Simulation summary

interstitial-type N defect near the boundary of a SiO2 layer on Si3N4, depth of 1.7 Å in amorphous SiO2 from interface 1, 3 Si neighbor(s) in charge state +1, 2 Si neighbor(s) in charge state -3 by r2SCAN (remark: one site in one model; includes a wider rearrangement of the stack; the defect moves or rebonds away from this site; not converged with the cell's size; its depth differs with its charge; the same calculation in HSE06 missed its lab check) => E_t − E_v (0/-1), a-Si3N4 0.31 eV, E_t − E_v (-1/-3), a-Si3N4 1.09 eV